Simulation summary

PBEsol predicts that CsAgS (P4/nmm) (remark: doubtful) has a static dielectric constant of 13.5.
r2SCAN predicts that Cs2SeI4 (I4/mmm) (-2.4% biaxial strain in the (001) plane) has a static dielectric constant of 6.9.
PBEsol gives BeZn3S4 (P-43m) a static dielectric constant of 8.6.
r2SCAN predicts that Sr3CaN2Cl2 (R-3m) has a static dielectric constant of 19.4.